[r2SCAN] KP4N7 in Pmn2_1, orthorhombic: atomic volume = 11.7 Å3/atom
[r2SCAN] AlCuTe2 in Cmmm, orthorhombic: formation energy = -0.36 eV atom⁻¹
[PBE] B19 PtV: formation energy = -0.56 eV atom⁻¹
[r²SCAN+U] VMgO3 in Cmcm, orthorhombic, neutral O monovacancy: change in net magnetic moment per vacancy = 2 μ_B